Simulation summary

(110) PtPd4Cu4 surface (I4/mmm), 11.4 Å film
functional: HSEsol
density of electronic states g(E) within roughly 0.2 eV on either side of the Fermi level: 0.346 states/eV per atom

(110) Y2RuNi surface (P4/mmm), 7.1 Å film
functional: PBEsol
density of electronic states g(E) within roughly 0.2 eV on either side of the Fermi level: 0.925 states/eV per atom

ZrNi2Cu (I4/mmm), (100) surface, 5.7 Å film
functional: PBEsol
density of electronic states g(E) within roughly 0.2 eV on either side of the Fermi level: 0.982 states/eV per atom

Ti6Rh7Al16 (Fm-3m)
functional: PBEsol
enthalpy of formation: -0.74 eV per atom

Sc3C2 (P-3m1), neutral missing Sc atom (V(Sc)) (3-fold site), 35-atom cell, C-rich
functional: rMS-RPBEl
remark: doubtful: it includes the strain energy of another functional's geometry
formation energy: 4.21 eV

(11-20) BaSn2Te3 surface (P-3m1), 9.2 Å film
functional: optB88-vdW
remark: doubtful: it includes the strain energy of another functional's geometry
surface energy γ: 0.38 J/m^2

NiAuBi3 (P21/m)
functional: PBEsol
volume: 24.0 A^3/atom

CeH2P2O6 (P-3m1), nanosheet, 1 layer
functional: HSE06+D3
computed energy band gap: 3.44 eV

RuPtAl2 (P4/mmm)
functional: PBEsol+DMFT
highest long-lived on-site d-electron moment in the paramagnetic (PM) phase: 0.033 μB
largest unscreened (instantaneous) d-shell local moment: 1.362 μB

Pt3SeTe5 (P31m)
functional: revTPSS
density of electronic states g(E) within roughly 0.4 eV on either side of the Fermi level: 0.371 states/eV per atom

(100) Ag8Al3 surface (C2/m), 8.8 Å film
functional: rev-vdW-DF2
work function Φ: 4.47 eV

TiTaMnIr, thin (110)-oriented layer, about 9 Å thick, with Pd for the outermost Ir
functional: HSE06
density of electronic states g(E) within roughly 0.2 eV on either side of the Fermi level: 0.376 states/eV per atom